First-principles data

Compound; Symmetry; System; Functional; Result
zinc-blende cadmium sulphide; F-43m, #216; platinum atom occupying a cadmium lattice site, 1 of 16 replaced; SCAN; "total magnetization of the cell 2 μ_B; highest spin magnetic moment among all atomic sites 0.968 μ_B"
Mo₁₂PtSi₃; Pmmm, #47; neutral molybdenum vacancy defect (site 3 of 5), 32-atom supercell; r2SCAN; "average outward displacement of the defect's nearest neighbors -0.027 Å; maximum host-atom displacement 0.150 Å"
ScPd6Ga2; C2/m; (010) surface, 4.5 Å film; r2SCAN; D(E) averaged from about 0.2 eV below to about 0.2 eV above E_F 0.304 states/eV per atom
ScAsTe (100); P4/nmm, #129; film 9.7 angstroms in thickness; HSE06; calculated band gap E_g 0.0 eV